Calculated properties

[OFR2] Sc6GeC (space group P2/m) (remark: doubtful: the average over energy may be far from the value at the Fermi level itself, and can even change the other way): mean density of states in a window of roughly ±0.2 eV centred on EF = 1.226 states/eV per atom
[r2SCAN meta-GGA] Pd2PtNi3 (space group R-3m): mean density of states in a window of roughly ±0.4 eV centred on EF = 0.924 states/eV per atom, spin polarization ratio near the Fermi energy = -59.52 %, largest atomic spin magnetic moment = 0.979 μB
[PET-OMat-S (machine-learned potential)] TiAl3-type VPt3: G_Hill = 96.64 GPa, Young's modulus E in the Hill approximation = 255.6 GPa, C11 = 317.3 GPa, C12 = 211.2 GPa, C13 = 195.2 GPa, C33 = 322.9 GPa
[r2SCAN meta-GGA] HfV2C2 (space group C2/m), Immm ordered phase: mean atomic volume = 12 Å3/atom
[r2SCAN meta-GGA] CaLaFe4Si4 (space group P4/mmm): ΔEf = -0.3 eV per atom
[BEEF-vdW] Mg3Zn4Te7 (space group Cm): electron band mass = 0.13 m₀
[PET-MAD-S 1.6 (machine-learned potential)] Na2MgBr2Cl2 (space group I4/mmm): lowest zone-center optical phonon frequency (negative if imaginary) = -62.84 1/cm
[r2SCAN meta-GGA] Mn4Co8ZnIn3 (space group Pm-3m), (110)-plane biaxial strain: +1% (remark: doubtful): elastic strain energy = 2.085 meV atom⁻¹, average in-plane stress (σxx + σyy)/2 (tensile > 0) = 2.468 GPa
[PET-OMat-S (machine-learned potential)] Pt3Cu4 (space group R3m), (0001)-plane biaxial strain: +1%: mean atomic volume = 14 Å3/atom
[DFT (PBEsol)] Ti3Si5C8 (space group P3m1): electron band mass = 1.36 m₀
[OFR2] Sc4S3 (space group Cmmm), strained +3.38% in shear between [010] and [100]: theoretical band gap = 0.0 eV
[rVV10] ZrSnPtSe3Te3 (space group Cm), (100)-plane biaxial strain: +2.4%: mean atomic volume = 28 Å3/atom
[DFT-LDA] BaAt2 (space group P-3m1): directional harmonic mean hole mass ⟨1/mh*⟩⁻¹ = 0.663 m₀
[HSE06 hybrid DFT] Fe3CoPd2Ni6 (space group P4mm), +1.5% biaxial strain in the (110) plane, other dimensions held: magnetic moment = 1.5 μB/atom
[rVV10] Pd2SeS3 (space group P2_1), (001)-plane biaxial strain: -0.8%: mean density of states in a window of roughly ±0.4 eV centred on EF = 0.190 states/eV per atom, elastic strain energy = 0.877 meV atom⁻¹, average in-plane stress (σxx + σyy)/2 (tensile > 0) = -0.940 GPa
[HSE06 hybrid DFT] MnFe7 (space group Im-3m): theoretical band gap = 0.0 eV